With PBE0-D3(BJ), we obtain for the gas-phase reaction CrO2Cl2 + NH3 → CrO2Cl(NH2) + HCl (remark: not checked against measurements) a molar enthalpy of reaction, Δ_rH_m, at 298 K of 20.9 kJ mol⁻¹ and a ΔS_rxn at 298 K and 1 bar of -2 J/(mol K).